crystal & symmetry & functional & remark & ΔH_mix relative to Fe2AlSi (P4/mmm) and Fe2AlV (P4/mmm) [meV per atom] \\
\hline
Al3 Fe6 Si2 V1 & Cmmm & DFT-LDA & doubtful: it includes the strain energy of another functional's geometry & -38.21 \\